With r2SCAN on HSE06 geometries, we obtain for Au at the Ga position (Au_Ga) in α-gallium nitride (charge 0, spin 1, about Cs symmetry, nucleus: Ga with 4 N at 1.93 to 1.96 Å, 3.12 Å from the atom with the most spin, mean of 2 alike) (remark: the ground state is unsure; rough, as it's sensitive to the k-mesh; the isotropic part lacks core polarization; in a test radical the isotropic part was over 25% off the all-electron value) an A_iso(⁶⁹Ga) of -9.51 MHz and a b(⁶⁹Ga) (axial hf term, A∥ = a + 2b) of 1.32 MHz.